Computed values

Task: estimate the DFT (PBEsol) result for NbIrGe (space group F$\bar{4}$3m) (lattice parameters set to NbIrSn values).
Answer: calculated min. direct gap 1.114 eV

Task: estimate the evGW@r2SCAN result for Cd2Hg2ZnS5 (space group R3m).
Answer: calculated band-gap energy 1.2 eV

Q: What does SevenNet-l3i5 (machine-learned potential) give for MgZnSe$_{2}$ (space group R$\bar{3}$m)?
A: The volume is 20 Å^3/atom.

Q: What does r2SCAN meta-GGA give for Ga$_{5}$Sb$_{3}$N$_{6}$As$_{2}$ (space group P3m1) (lattice parameters set to Ga$_{5}$Al$_{3}$N$_{6}$As$_{2}$ values) (remark: without LO-TO splitting)?
A: The highest phonon wavenumber at q = 0 (without LO–TO splitting) is 820 cm-1.

Task: estimate the Stillinger-Weber (force field) result for Zn$_{4}$SSe$_{3}$ (space group P3m1) (at 4.5 GPa).
Answer: volume 21 Å^3/atom

Task: estimate the DFT (PBEsol) result for W$_{2}$IrNiCu$_{2}$Al$_{2}$ (space group P$\bar{4}$m2).
Answer: softest optical mode frequency at q = 0 (negative if unstable) 32.28 cm-1

Task: estimate the r2SCAN meta-GGA result for Sc2IrAg (space group Fm-3m) (remark: without LO-TO splitting).
Answer: highest phonon wavenumber at q = 0 (without LO–TO splitting) 256 cm-1

Task: estimate the r2SCAN meta-GGA result for Rb$_{2}$TaNbS$_{6}$ (space group Imm2).
Answer: Debye characteristic temperature from elastic data 165.6 K